First-principles data

With r2SCAN, we obtain for N on O's site next to interstitial H in MgO in Fm-3m (charge 0, C3v symmetry, local vibrational mode: the 2nd highest of 2, a bend or wag of H across its bond to N, 2-fold degenerate) a fractional contribution of the defect's hydrogen atom to the kinetic energy of the mode of 0.94.
Calculations on the reactant complex of the gas-phase reaction Al(CH3CH(CH3)O)(CH3)2 + Si(OH)(NH2)3 → Al(CH3CH(CH3)O)(OSi(NH2)3)(CH3) + CH4 (singlet; second reactant: a molecular model of a silanol on nitride; surface modeled: silicon nitride) with PW6B95-D3(BJ)//ωB97X-D3(BJ) (remark: not checked against measurements) yield a H − H(separated reactants) at 298 K of -126.2 kJ mol⁻¹.
With LAK on r2SCAN geometries, we obtain for an H atom (neighbours In at 1.79 Å (which has 5 O), In at 1.79 Å (5 O); nearest O at 2.45 and 2.49 Å) at interstitial H (charge -1; as H on metal; nearest metals In at 1.8 Å, In at 1.8 Å, Ga at 2.7 Å, Ga at 3.1 Å and In at 3.2 Å) in amorphous-phase InGaZnO4 (remark: such values missed their lab check, which had only other elements; a learned potential made the glass; usually not the lowest form at this charge) a C_Q (e²qQ/h) of ²H of 0.108 MHz and a quadrupolar asymmetry of 0.04.
Calculations on Sn_2 cluster on the clean distorted cubic TaN(100) surface (lowest form found, unreacted with the surface) with PBEsol (remark: the same calculation in r2SCAN+rVV10 missed its lab check; a soft, vacancy-free slab, unlike the real crystal) yield a −E_form per atom of the adsorbed cluster, relative to isolated adatoms (positive = stable) of 0.04 eV and a ΔE for detaching one adatom to infinite separation on the surface of 0.09 eV.
Calculations on an isolated neutral Ti–Hf atom pair (lowest electronic state found) with scalar-relativistic r2SCAN yield an ε_HOMO(R = 0.7 Å) of -5.43 eV, an ε_HOMO(R = 0.8 Å) of -4.57 eV, an ε_HOMO(R = 0.9 Å) of -4.87 eV, an ε_HOMO(R = 1 Å) of -4.58 eV, an ε_HOMO(R = 1.1 Å) of -3.49 eV and an ε_HOMO(R = 1.2 Å) of -3.32 eV.
Calculations on O_i in a-In-Ga-Zn-O (In:Ga:Zn = 1:4:1) (charge -2, as an oxide ion, with O bonded to Ga at 1.95 Å, Zn at 1.99 Å, Ga at 2.03 Å, Ga at 2.10 Å) with r2SCAN (remark: a learned potential made the glass) yield a highest harmonic wavenumber of the defect with the host atoms frozen of 532 1/cm and a net atomic charge of that O from Bader analysis of -1.32 e.
With ωB97M-V//ωB97X-D3(BJ), we obtain for the reaction SiH2(PH3)(g) + e⁻ → SiH(PH3)⁻(g) + H(g) (remark: not checked against measurements) a reaction threshold energy from thermochemistry at 0 K of 2.58 eV.
Calculations on adsorbed CCHC(O)CHCCHC on Ru(0001) with rev-vdW-DF2 yield a shortest C–Ru bond length between adsorbate and surface of 2.00 Å, a shortest O–Ru bond length between adsorbate and surface of 2.17 Å, a d_max(C-C) within the adsorbate of 1.48 Å and an intra-adsorbate C–O bond length of 1.32 Å.
Calculations on the gas-phase DI process e⁻ + CH2SiH3 → 2e⁻ + SiH3⁺ + CH2 (parent molecule: silylmethyl radical) with ωB97M-V//ωB97X-D3(BJ) (remark: not checked against measurements) yield a reaction threshold energy from thermochemistry at 0 K of 12.19 eV.
With RPBE//r2SCAN+rVV10, we obtain for the vacancy left by removing a top Cu atom (originally bonded to 1 O) and putting 1 H in its place on bare Cu2O(111) surface (1.24 nm² cell) (remark: not checked against measurements; its electronic state is in doubt) a change in energy once the other metal atoms can change sites of -0.61 eV.
With r2SCAN, we obtain for an O atom (bonded to 3 In and 1 Zn at 1.93 to 2.30 Å) in a-InGaZnO (In:Ga:Zn = 3:2:1) (defect-free, quenched sample 1) (remark: such values missed their lab check; a learned potential made the glass; the sign means little, as η is near 1) a ¹⁷O QCC (C_Q) of -2.08 MHz and a quadrupolar asymmetry of 0.95.
With RPBE on rescaled r2SCAN geometries, we obtain for a free-standing (001) slab, 0.43 nm thick, of orthorhombic TiSi2 in Fddd, No. 70 (with a the shortest axis and c the longest, 2 atomic layers, 300 K, current along [1-10]) (remark: not checked against measurements) a ballistic conductance normalised to width of 4.68 G₀/nm, a ballistic conductance normalised to cross-sectional area of 0.842 ×10¹⁵ S/m², a ballistic conductance per unit area normalised by its bulk value of 1.37 and a relative conductivity σ/σ_bulk (constant-τ approximation, same τ for both) of 0.955.